Simulation summary

Formula & Symmetry & System & Method & Density of states within about 0.4 eV of the Fermi level [states/eV per atom] \\
\hline
orthorhombic MoPt$_{2}$Si$_{3}$ & Pmc2$_{1}$ & Ni$_{Pt}$ (10-fold site), 1 in 8 & HISS & 0.151 \\